DFT results

r2SCAN meta-GGA run on CdHg2SeTe2 (space group Cmc21), (010) surface, 3.9 Å film finished: ionisation energy = 5.39 eV
HSE06 hybrid DFT run on uranyl fluoride, sheet finished: ionisation energy = 10.38 eV
HSE06 hybrid DFT run on hexagonal lithium peroxide (space group P-6m2, hexagonal), (11-20) surface plane, thickness t = 7.8 Å finished: ionisation energy = 4.90 eV
TM run on trigonal YGaN₂ (yttrium gallium nitride) (space group P3m1, trigonal), (11-20) surface plane, thickness t = 7.0 Å finished: ionisation energy = 3.71 eV
HSE06 hybrid DFT run on hexagonal CaAuSb (calcium gold antimonide) (space group P6₃mc, hexagonal), (10-10) surface plane, thickness t = 16.1 Å finished: ionisation energy = 4.17 eV
HISS+SOC run on monoclinic strontium tellurate (space group P2/c, monoclinic), (001) surface plane, thickness t = 10.6 Å finished: ionisation energy = 7.98 eV
PBEsol+D3 run on orthorhombic gallium monoxide (space group Immm, orthorhombic), (010) surface plane, thickness t = 4.0 Å finished: ionisation energy = 5.64 eV
r2SCAN meta-GGA run on trigonal Ga₄NP₂As (space group P3m1, trigonal), (11-20) surface plane, thickness t = 5.6 Å finished: ionisation energy = 5.59 eV
HSE06 hybrid DFT run on tetragonal Cd₄AsSe₂I (space group I-42m, tetragonal), (100) surface plane, thickness t = 9.3 Å finished: ionisation energy = 5.49 eV
TASK run on monoclinic Cu₂TiTe₃ (copper titanium telluride) (space group P2₁/m, monoclinic), sheet, 2 monolayers finished: ionisation energy = 4.34 eV
r2SCAN+D4 run on KLiMgO2 (space group C2/m), (110) surface, 9.5 Å film finished: ionisation energy = 3.76 eV
HSE06@PBE run on HgMgTe2 (space group R3m), (11-20) surface, 9.2 Å film finished: ionisation energy = 5.78 eV